Computed values

TiNiSb (P4/nmm)
functional: DFT-r2SCAN
min. optical phonon freq. at Γ (imag. as negative): 58.76 cm⁻¹

LaSrAsS (R3m, #160), +1.8% shear strain between [11-20] and [0001]
functional: DFT-PBEsol
min. optical phonon freq. at Γ (imag. as negative): 95.81 cm⁻¹

ordered Al0.75In0.25Se (Pm-3m, #221), +1.6% uniaxial strain along [110]
functional: optB88-vdW
min. optical phonon freq. at Γ (imag. as negative): 43.83 cm⁻¹

NaCaScF6 (P3)
functional: DFT-PBEsol
min. optical phonon freq. at Γ (imag. as negative): 61.84 cm⁻¹